Computed values

Fe2Co [P-6m2], nickel-for-cobalt substitution (Ni_Co), Ni doping level: 25%
functional: DFT (PBEsol)
remark: doubtful: the cells may be in different spin or electronic states, so their differences needn't come from the stated change
mean density of states in a window of roughly ±0.4 eV centred on EF: 1.466 states/eV per atom
total spin magnetic moment of the cell: 5.858 Bohr magnetons

Sr4Fe4O11 [Cmmm], selenium-for-oxygen substitution (Se_O) (site 2 of 3), site fraction 1/22
functional: HSE06 hybrid DFT
remark: not the ground state
total spin magnetic moment of the cell: 36 Bohr magnetons
highest spin moment of any atom: 4.102 Bohr magnetons

MnFe2Co3 [Cmmm], (010) surface plane, 8.0 Å thick layer
functional: HSE06 hybrid DFT
mean density of states in a window of roughly ±0.2 eV centred on EF: 0.324 states/eV per atom
DOS spin polarization near EF: -29.46 %
highest spin moment of any atom: 3.927 Bohr magnetons

MgAl2O4 [Cmcm], silver-for-magnesium substitution (Ag_Mg), site fraction 1/10
functional: r2SCAN+D3(BJ)-ATM
ΔE_sub: 7.06 eV

FeTaTe3 [P21/m], freestanding sheet, 2 layers thick
functional: r2SCAN+D3(BJ)
calculated VBM–CBM gap: 0.00 eV

Na2MgSnSe4 [I-4], (100) surface, 6.9 Å film
functional: DFT (PBEsol)
average distance from each atom to its closest neighbor: 2.629 Å
film thickness measured between the outermost atomic centers: 6.324 Å
shortest nearest-neighbor distance: 2.465 Å

Ca4Pt3Ag [R-3m], (10-10) surface plane, 7.1 Å thick layer
functional: HSE06 hybrid DFT
workfunction: 3.02 eV

α-CaB2H8 [Fddd], neutral lithium at an interstitial site (Li_i), 44-atom cell, chemical potentials of the pure elements
functional: SevenNet-0 (machine-learned potential)
E_f: -1.47 eV